Calculated properties

| Crystal | Symmetry | System | Functional | Remark | Magnetic moment [μB/atom] |
|---|---|---|---|---|---|
| Ti3Sn | - | (110) film, about 10 Å thick, with Pb for the outermost Sn | DFT (LDA) | - | 0.10 |
| tetragonal FeIrPt6 | I4/mmm | - | DFT (LDA) | - | 0.55 |
| Fe$_{6}$BSiGe | P$\bar{6}$, No. 174 | - | DFT (PBEsol) | - | 1.36 |
| WMnFeAl | F-43m | (110) surface, 8.2 Å film | DFT (r2SCAN) | doubtful | 0.53 |
| EuRu$_{2}$As$_{2}$ | - | (101)-oriented film, film thickness ~8 Å | DFT (PBEsol) | - | 1.37 |
| CoPt2Ni | R-3m | (11-20) surface, 5.3 Å film | hybrid DFT (HSE06) | - | 0.99 |
| CoAg | P$\bar{3}$m1, No. 164 | - | DFT (PBEsol) | - | 0.86 |
| NaFeF$_{3}$ (sodium iron trifluoride) | Pnma, No. 62 | (001) surface, 8.1 Å thick | DFT (r2SCAN) | - | 0.80 |
| Fe$_{8}$Pt | I4/mmm, No. 139 | - | hybrid DFT (HSE06) | - | 2.58 |
| FeCoPtNi | R3m, No. 160 | (11$\bar{2}$0) surface, 6.5 Å thick | DFT (PBEsol) | - | 1.43 |
| Ca5MnP4 | Cm | (010) surface, 6.1 Å film | DFT (PBEsol) | not the ground state | 0.43 |
| VSnS$_{4}$ | P2$_{1}$/c, No. 14 | (001) surface, 9.3 Å thick | vdW-DF-cx | - | 0.14 |
| LiTiTe$_{2}$ | P$\bar{3}$m1, No. 164 | - | DFT (PBEsol) | - | 0.12 |
| Mn$_{2}$ZnC | P6$_{3}$/mmc, No. 194 | (10$\bar{1}$0) surface, 9.7 Å thick | DFT (r2SCAN) | - | 1.43 |
| RuCoGa2 | Fm-3m | (110) surface, 4.1 Å film | r²SCAN+rVV10 | - | 0.55 |
| Fe$_{2}$C (diiron carbide) | Pbcm, No. 57 | (010) surface, 4.9 Å thick | DFT (r2SCAN) | - | 1.43 |
| TiCo$_{2}$Al | Imm2, No. 44 | (100) surface, 4.6 Å thick | DFT (r2SCAN) | doubtful | 0.37 |
| Fe$_{2}$Co$_{3}$PtNi$_{2}$ | Cmmm, No. 65 | - | WC | - | 1.52 |
| Ho$_{2}$CN$_{2}$O$_{2}$ | P$\bar{3}$m1, No. 164 | - | HISS | - | 1.14 |
| Ti$_{2}$IrO$_{5}$ | C2/m, No. 12 | (100) surface, 9.6 Å thick | vdW-DF2 | - | 0.01 |
| FePd$_{2}$Ni$_{6}$ | C2/m, No. 12 | (010) surface, 7.1 Å thick | HSE03 | - | 1.03 |
| Dy$_{2}$O$_{2}$S (dysprosium oxysulfide) | P$\bar{3}$m1, No. 164 | - | HISS | - | 2.00 |
| CoPd2CuO | P4/mmm | - | DFT (r2SCAN) | - | 0.39 |
| K2V2H3FCl4 | Fmmm | - | N12 | - | 0.33 |